Relaxed structures from a DFT study of Ga on Sb's site next to a vacancy of Sb in GaSb (F-43m)

They can include metastable forms, forms that only their symmetry keeps from distorting, and reference structures, such as a clean host or a free molecule. Many lattices were held, and may come from another functional. Learned potentials proposed many of the starting structures, and made any amorphous part.

A supercell with the defect (109 Ga and 106 Sb atoms, charge -1), relaxed in r2SCAN:
215
Lattice="0.0002 0 -18.3959 18.3976 0 -0.0002 0 -18.3979 0" pbc="T T T"
Ga 3.079 -15.341 -18.385
Ga 15.322 -15.341 -18.389
Ga -0.001 -12.278 -18.393
Ga 6.137 -12.291 -18.387
Ga 12.245 -12.287 -18.386
Ga 9.195 -9.202 -18.389
Ga 0 0 -18.389
Ga 6.199 -18.379 -18.336
Ga 9.17 -15.47 -18.255
Ga 12.234 -0.011 -18.348
Sb 1.537 -16.868 -16.855
Sb 16.856 -13.805 -16.858
Sb 1.544 -10.754 -16.862
Sb 7.667 -10.743 -16.861
Sb 13.784 -10.744 -16.859
Sb 4.595 -7.685 -16.871
Sb 10.733 -7.662 -16.866
Sb 16.868 -7.686 -16.868
Sb 1.511 -4.607 -16.868
Sb 7.704 -4.63 -16.893
Sb 13.842 -4.625 -16.889
Sb 4.55 -1.489 -16.88
Sb 16.858 -1.534 -16.869
Sb 13.794 -16.878 -16.848
Sb 4.629 -13.834 -16.846
Sb 10.715 -13.829 -16.841
Sb 10.704 -1.549 -16.778
Sb 7.764 -17.115 -16.601
Ga 5.825 -3.369 -15.594
Ga 3.042 -6.161 -15.354
Ga 12.314 -3.103 -15.374
Ga 3.032 -18.387 -15.26
Ga 6.175 -15.398 -15.33
Ga 12.228 -15.384 -15.316
Ga 18.396 -15.335 -15.324
Ga 3.087 -12.287 -15.325
Ga 9.192 -12.278 -15.315
Ga 15.308 -12.288 -15.322
Ga 0 -9.226 -15.335
Ga 6.139 -9.207 -15.329
Ga 12.258 -9.201 -15.327
Ga 9.223 -6.138 -15.3
Ga 15.348 -6.148 -15.329
Ga 18.386 -3.06 -15.328
Ga 15.333 -0.01 -15.314
Ga 9.146 -0.544 -14.777
Sb 4.604 -16.854 -13.768
Sb 10.697 -16.94 -13.767
Sb 16.867 -16.865 -13.79
Sb 1.523 -13.787 -13.795
Sb 7.661 -13.814 -13.79
Sb 13.77 -13.826 -13.785
Sb 4.605 -10.735 -13.794
Sb 10.726 -10.735 -13.795
Sb 16.839 -10.733 -13.794
Sb 1.517 -7.679 -13.794
Sb 7.662 -7.662 -13.798
Sb 13.772 -7.642 -13.802
Sb 16.863 -4.603 -13.796
Sb 10.715 -4.524 -13.822
Sb 1.516 -1.561 -13.774
Sb 13.788 -1.533 -13.793
Sb 4.512 -4.625 -13.738
Ga 9.135 -2.64 -12.677
Ga 0.014 -18.386 -12.252
Ga 9.211 -15.339 -12.262
Ga 15.35 -15.318 -12.257
Ga 6.134 -12.274 -12.256
Ga 12.258 -12.267 -12.258
Ga 0.002 -12.243 -12.259
Ga 3.093 -9.175 -12.262
Ga 9.198 -9.194 -12.265
Ga 15.305 -9.185 -12.267
Ga 6.187 -6.075 -12.26
Ga 12.234 -6.089 -12.27
Ga 18.393 -6.133 -12.251
Ga 15.338 -3.051 -12.267
Ga 12.308 -18.353 -12.223
Ga 3.032 -15.328 -12.247
Ga 3.125 -2.94 -12.148
Ga 5.782 -18.354 -11.898
Sb 7.702 -4.357 -10.923
Sb 1.537 -4.593 -10.758
Sb 10.698 -1.484 -10.79
Sb 1.542 -16.874 -10.697
Sb 7.65 -16.845 -10.738
Sb 13.841 -16.84 -10.703
Sb 4.593 -13.799 -10.724
Sb 10.732 -13.8 -10.724
Sb 16.871 -13.777 -10.724
Sb 1.545 -10.709 -10.732
Sb 7.663 -10.726 -10.73
Sb 13.784 -10.725 -10.73
Sb 16.848 -7.666 -10.734
Sb 4.624 -7.621 -10.739
Sb 10.719 -7.639 -10.746
Sb 13.792 -4.581 -10.742
Ga 4.562 -1.649 -10.701
Sb 16.877 -1.532 -10.726
Ga 9.164 -5.999 -9.341
Ga 6.057 -2.953 -9.331
Ga 3.222 -0.077 -9.347
Ga 9.175 -18.386 -9.201
Ga 0.005 -15.328 -9.197
Ga 6.124 -15.326 -9.167
Ga 12.271 -15.328 -9.188
Ga 3.07 -12.256 -9.194
Ga 9.198 -12.261 -9.196
Ga 15.325 -12.254 -9.195
Ga -0.001 -9.188 -9.198
Ga 6.137 -9.174 -9.204
Ga 12.252 -9.179 -9.206
Ga 3.073 -6.099 -9.199
Ga 15.326 -6.119 -9.202
Ga 0.032 -3.064 -9.198
Ga 12.223 -3.049 -9.244
Ga 15.356 -0.001 -9.182
Sb 4.578 -16.873 -7.676
Sb 10.726 -16.862 -7.671
Sb 1.538 -13.795 -7.658
Sb 7.667 -13.786 -7.654
Sb 13.798 -13.791 -7.655
Sb 4.607 -10.717 -7.666
Sb 10.728 -10.72 -7.668
Sb 16.865 -10.727 -7.665
Sb 1.539 -7.653 -7.676
Sb 13.792 -7.655 -7.671
Sb 7.678 -7.592 -7.733
Sb 4.653 -4.577 -7.71
Sb 10.707 -4.578 -7.697
Sb 16.866 -4.584 -7.675
Sb 1.582 -1.495 -7.717
Sb 7.644 -1.544 -7.696
Sb 13.771 -1.524 -7.691
Sb 16.88 -16.862 -7.646
Ga 6.143 -18.389 -6.157
Ga 9.182 -9.164 -6.167
Ga 6.123 -6.125 -6.154
Ga 12.244 -6.118 -6.157
Ga 3.088 -3.061 -6.188
Ga 15.313 -3.06 -6.154
Ga 9.185 -3.041 -6.151
Ga 12.255 -18.395 -6.134
Ga 3.082 -15.334 -6.128
Ga 9.197 -15.334 -6.127
Ga 15.328 -15.336 -6.121
Ga -0.001 -12.266 -6.131
Ga 6.131 -12.256 -6.121
Ga 12.257 -12.26 -6.126
Ga 3.061 -9.194 -6.136
Ga 15.327 -9.193 -6.138
Ga 0 -6.125 -6.143
Ga 0.033 -0.016 -6.14
Sb 1.548 -16.87 -4.59
Sb 7.663 -16.868 -4.595
Sb 13.786 -16.869 -4.589
Sb 4.608 -13.799 -4.585
Sb 10.726 -13.802 -4.589
Sb 16.866 -13.802 -4.593
Sb 1.534 -10.734 -4.599
Sb 7.677 -10.729 -4.596
Sb 13.798 -10.731 -4.6
Sb 4.607 -7.669 -4.607
Sb 10.723 -7.657 -4.61
Sb 16.865 -7.662 -4.608
Sb 1.551 -4.587 -4.632
Sb 7.663 -4.595 -4.615
Sb 13.784 -4.595 -4.613
Sb 4.605 -1.53 -4.62
Sb 10.726 -1.533 -4.599
Sb 16.851 -1.53 -4.613
Ga 0.004 -15.343 -3.063
Ga 3.065 -12.273 -3.062
Ga 15.327 -12.272 -3.063
Ga 6.125 -9.21 -3.069
Ga 12.253 -9.203 -3.075
Ga 18.393 -9.203 -3.072
Ga 3.062 -6.133 -3.086
Ga 9.192 -6.122 -3.075
Ga 15.322 -6.134 -3.083
Ga 0.003 -3.071 -3.097
Ga 6.133 -3.06 -3.081
Ga 12.259 -3.065 -3.069
Ga 3.096 -0.006 -3.058
Ga 9.196 -0.005 -3.06
Ga 15.316 -0.008 -3.053
Ga 6.142 -15.338 -3.045
Ga 12.247 -15.341 -3.045
Ga 9.186 -12.299 -3.031
Sb 16.869 -4.603 -1.559
Sb 4.628 -16.881 -1.499
Sb 10.716 -16.884 -1.5
Sb 16.858 -16.87 -1.53
Sb 7.684 -13.871 -1.46
Sb 1.536 -13.812 -1.526
Sb 13.79 -13.805 -1.527
Sb 4.607 -10.751 -1.53
Sb 10.725 -10.739 -1.528
Sb 16.864 -10.739 -1.533
Sb 1.536 -7.671 -1.544
Sb 7.668 -7.674 -1.544
Sb 13.794 -7.674 -1.544
Sb 4.594 -4.596 -1.547
Sb 10.732 -4.602 -1.533
Sb 1.521 -1.527 -1.55
Sb 7.659 -1.536 -1.527
Sb 13.773 -1.541 -1.512
Ga 3.064 -9.217 -0.012
Ga 15.322 -9.213 -0.002
Ga 6.11 -6.155 -0.024
Ga 12.272 -6.137 -0.006
Ga 18.389 -6.144 -0.016
Ga 3.033 -3.084 -0.02
Ga 15.346 -3.069 -0.019
Ga 9.228 -3.037 -0.001
